[optB88-vdW//rev-vdW-DF2] Ru(PF3) adsorbed on the Ru(0001) surface precovered with 5.9 × 10^14 CO/cm², slab cell with a surface area of 1.02 nm² (remark: the same calculation in rev-vdW-DF2 missed its lab check on clean surfaces; a bond is so stretched that an adsorbate may be little more than its pieces; a ligand is bound by another atom than usual): change in adsorption energy relative to the clean surface (positive = weaker binding) = 0.42 eV
[r²SCAN+rVV10//rev-vdW-DF2] HI on I/Mo(110) at an I precoverage of 6.2 atoms/nm², slab cell with a surface area of 1.12 nm² (remark: the same calculation in rev-vdW-DF2 missed its lab check on clean surfaces; an adsorbed state may be short-lived): change in adsorption energy relative to the clean surface (positive = weaker binding) = 0.68 eV